GGA-PBE predicts that γ-MoC (space group P$\bar{6}$m2) (+1.5% [1$\bar{1}$00]/[11$\bar{2}$0] shear strain) (remark: without LO-TO splitting) has a highest optical phonon frequency at Γ of 592 1/cm. PBE+D3(BJ) predicts that hexagonal AlBNSb (space group P$\bar{6}$m2) (remark: without LO-TO splitting) has a highest optical phonon frequency at Γ of 937 1/cm.